compound & space group & theory & result \\
\hline
Pt3 S2 Se3 Te1 & Cm & r²SCAN+rVV10 & mean nearest-neighbour (NN) distance of sulfur for a coordination number of 3 2.424 Å \\
Ga1 In3 S2 Se1 Te1 & Pm & r2SCAN & mean nearest-neighbour (NN) distance of sulfur for a coordination number of 3 2.468 Å; mean nearest-neighbour (NN) distance of selenium for a coordination number of 3 2.686 Å \\
Al2 H2 S1 Se1 & P1 & r²SCAN+D3(BJ) & mean nearest-neighbour (NN) distance of sulfur for a coordination number of 3 2.317 Å \\
S1 Se3 Sn4 Te4 & Cm & rVV10 & mean nearest-neighbour (NN) distance of sulfur for a coordination number of 3 2.721 Å; mean nearest-neighbour (NN) distance of tellurium for a coordination number of 3 3.081 Å \\
Pb1 S1 Se2 Te1 Zn3 & Cm & HSE06 & mean nearest-neighbour (NN) distance of sulfur for a coordination number of 3 2.380 Å; mean nearest-neighbour (NN) distance of tellurium for a coordination number of 3 2.701 Å \\
S2 Sb1 Sc1 Te1 & Cm & r²SCAN+D3(BJ) & mean nearest-neighbour (NN) distance of sulfur for a coordination number of 3 2.594 Å \\
Ac2 Cs2 S3 Se1 & Pm & r2SCAN & mean nearest-neighbour (NN) distance of sulfur for a coordination number of 3 3.027 Å; mean nearest-neighbour (NN) distance of selenium for a coordination number of 3 3.134 Å \\
Ag1 Ba1 Na1 S2 Sn1 Te2 & C2 & r2SCAN & mean nearest-neighbour (NN) distance of sulfur for a coordination number of 3 2.743 Å; mean nearest-neighbour (NN) distance of tellurium for a coordination number of 3 2.855 Å \\